Calculated properties

- amorphous SiO2 with 4.1 OH per nm², reaction O-H* + RuCp2 → O-Ru(C5H5)* + CpH (RuCp2 = bis(cyclopentadienyl)ruthenium) at a full inhibitor layer of acetic acid (bound by AcOH + OH* → C2H3O2* + H2O; 3.4 per nm²), less one molecule per cell,, 1.45 nm² cell, gas at 10 Pa: transition-state theory on ωB97M-V//r2SCAN+rVV10 (remark: not checked against measurements; one patch of a glass that a learned potential made; the slab has a lower form; with estimated vibrations) Arrhenius activation energy of the reaction from the adsorbed state at 250 °C 2.58 eV, log10 of the rate constant from the adsorbed state in s⁻¹ at 250 °C -13.3, decadic logarithm of the reverse reaction rate constant, k in s⁻¹, at 250 °C 2.6, k_B T² d ln k_des/dT for the gaseous product at 250 °C 1.05 eV, log10 of the desorption rate constant of the gaseous product in s⁻¹ at 250 °C 7.9, log10 of the reaction probability per surface collision at 250 °C -23.9
- orthorhombic Hf0.5Zr0.5O2(100)/amorphous Al2O3 stack, Al atom (bonded to 4 O at 1.75 to 1.79 Å; 3.4 Å into the amorphous Al2O3 from the interface) in a stack: PBEsol ΔSCF on HSE06 geometries (remark: atoms' shifts narrowly missed their lab check; one small model of the interface; the alloy is an ordered stand-in; the frozen core made Al's shifts 12% off in test molecules) E_B − ⟨E_B⟩ for Al 2p (average taken inside the amorphous Al2O3) 0.27 eV, Al 2p XPS shift (initial-state part, referenced to the average peak position inside the amorphous Al2O3 film) 0.27 eV, Al 2p binding-energy shift due to final-state effects (reference: average line inside the amorphous Al2O3 film) 0.00 eV
- NH2NH* on F-precovered Ir(111), 13.6 F nm⁻², 1.03 nm² cell: rev-vdW-DF2 smallest bond length between N of the adsorbate and Ir of the surface 1.95 angstrom, length of the longest N-H bond within the adsorbed species 1.07 angstrom, N–N bond length in the adsorbate 1.26 angstrom
- amorphous InGaZnO4 quenched at 3 K/ps, O atom (of a hydroxyl; neighbours In at 2.19 Å (which has 6 O), In at 2.21 Å (6 O), In at 2.26 Å (6 O); H at 1.021 Å; 1.02 Å from the defect) at interstitial H (charge +1; as a hydroxyl; nearest metals Ga at 2.5 Å, Ga at 2.6 Å, In at 2.6 Å, In at 2.7 Å and In at 2.7 Å): HSE06 ΔSCF on r2SCAN geometries (remark: a learned potential made the glass; without the cell's charged background, about 0.2 eV higher per unit of positive charge) O 1s BE shift vs. mean O BE of the defect-free film 0.75 eV